Simulation summary

According to AM05, Ti2PdZn (No. 123) ((001)-plane biaxial strain: -1%) has an average volume per atom of 15.0 Å³ per atom.

According to SevenNet-0 (machine-learned potential), Pr2O3 (No. 164) (+3% uniaxial deformation along [1-100]) has an E(ε) − E(0) of 2.635 meV atom⁻¹ and a uniaxial stress σ (positive in tension) of 1.697 GPa.

According to revPBE, SnOS (No. 198) has a calculated min. direct gap of 0.440 eV.

At the DFT (PBEsol) level, BaCoSO (No. 63) (+1.5% uniaxial deformation along [010]) shows a longest center-to-vertex distance in the S coordination polyhedron of 2.263 Å and an average lateral strain of -0.504 %.

At the PET-OMat-S (machine-learned potential) level, Mg7V (No. 139) ((110)-plane biaxial strain: +1.2%) (remark: doubtful) shows an average volume per atom of 21.6 Å³ per atom.

At the DFT (PBEsol) level, CoPd3GeSi3 (No. 6) ((001)-plane biaxial strain: +2%) shows an average volume per atom of 14.3 Å³ per atom.

According to DFT (r2SCAN), LaTeVO6 (No. 9) has a maximum spin magnetic moment on a single atom of 1.790 μ_B.

At the DFT (PBEsol) level, Mo2W3 (No. 12) shows an average volume per atom of 15.6 Å³ per atom.